Computed values

Crystal & Space group & System & Method & Remark & Result \\
\hline
monoclinic Cu-Al compound CuAl & C2/m & off-center F on the Al site, Al(4i) site with d$_{NN}$ = 2.43 Å (to Cu), cell angle β = 125° & RPBE & not checked against measurements & formation energy relative to that of F's most stable site (extreme Cu-rich limit, where a native defect costs no energy) 0.65 eV; formation energy relative to that of F's most stable site (extreme Al-rich limit, where a native defect costs no energy) 1.44 eV; formation energy relative to that of F's most stable site (chemical potentials midway between their two extremes) 1.04 eV \\
cubic RuSi (ruthenium monosilicide) & Pm$\bar{3}$m & F interstitial & DFT-r2SCAN & not checked against measurements; a host atom left its site as it relaxed & formation energy relative to that of F's most stable site (extreme Ru-rich limit, where a native defect costs no energy) 2.63 eV; formation energy relative to that of F's most stable site (extreme Si-rich limit, where a native defect costs no energy) 2.72 eV; formation energy relative to that of F's most stable site (chemical potentials midway between their two extremes) 2.35 eV \\
tetragonal Ru-Al compound Ru$_2$Al$_3$ & I4/mmm & off-center F on the Al site, Al 2a site & RPBE & not checked against measurements & formation energy relative to that of F's most stable site (extreme Ru-rich limit, where a native defect costs no energy) 1.94 eV; formation energy relative to that of F's most stable site (extreme Al-rich limit, where a native defect costs no energy) 5.17 eV; formation energy relative to that of F's most stable site (chemical potentials midway between their two extremes) 3.44 eV \\
cubic RuAl (ruthenium monoaluminide) & Pm$\bar{3}$m & F interstitial & DFT-PBEsol & not checked against measurements & formation energy relative to that of F's most stable site (extreme Ru-rich limit, where a native defect costs no energy) 0.86 eV; formation energy relative to that of F's most stable site (extreme Al-rich limit, where a native defect costs no energy) 1.99 eV; formation energy relative to that of F's most stable site (chemical potentials midway between their two extremes) 1.42 eV \\
CoSi2 & Fm-3m & off-center F on Co's site & DFT-PBEsol & not checked against measurements & formation energy relative to that of F's most stable site (extreme Co-rich limit, where a native defect costs no energy) 0.00 eV; formation energy relative to that of F's most stable site (extreme Si-rich limit, where a native defect costs no energy) 0.00 eV; formation energy relative to that of F's most stable site (chemical potentials midway between their two extremes) 0.00 eV \\